First-principles data

Task: estimate the PBEsol result for CsSn2PCl6 (space group P4/mmm).
Answer: volume 30.5 Å³/atom

Task: estimate the PBE result for Ta2NbMoCo8 (space group P3m1).
Answer: formation energy -0.15 eV/atom

Task: estimate the PET-OMAD-S (machine-learned potential) result for AlCoAg2 (space group P4/mmm) (at 6 GPa).
Answer: volume 13.6 Å³/atom

Q: What does LDA give for GaBiSe2Te (space group R3m)?
A: The volume is 25.1 Å³/atom.

Q: What does PET-OMat-S (machine-learned potential) give for FeCoB2 (space group I-4m2) (+0.5% uniaxial strain along [100])?
A: The energy relative to the unstrained cell is 0.164 meV/atom and the uniaxial stress, positive in tension is 1.346 GPa.

Task: estimate the PET-OMat-S (machine-learned potential) result for MoW2Ta2N5 (space group C2).
Answer: shear modulus (Hill average) 172.3 GPa and Young's modulus (Hill average) 444.0 GPa

Q: What does LDA give for Hf2WMo3N6 (space group P3m1) (+1.6% uniaxial strain along [0001])?
A: The density of states within about 0.4 eV of the Fermi level is 0.401 states/eV per atom.

Q: What does PBE give for Zn2SeTe (space group R3m)?
A: The volume is 26.6 Å³/atom.

Q: What does rev-vdW-DF2 give for In2B2N3P (space group Pmm2)?
A: The density is 4.642 g/cm³, the mean distance to the nearest neighbour is 1.713 Å, the lattice constant a is 2.624 Å, the lattice constant b is 5.518 Å, the lattice constant c is 8.011 Å and the mean distance from the In site to its first shell of neighbours is 2.210 Å.

Task: estimate the r2SCAN result for HfSiO4 (space group I41md) (at 20 GPa).
Answer: change in volume -6.840 %

Q: What does r2SCAN give for InGa3Al2P6 (space group Cm)?
A: The formation energy is -0.55 eV/atom.

Q: What does PBE give for TiVO3 (space group R-3) (-1% biaxial strain in the (11-20) plane)?
A: The largest spin moment on one atom is 1.546 μB, the energy relative to the unstrained cell is 1.929 meV/atom and the mean in-plane stress, positive in tension is -2.908 GPa.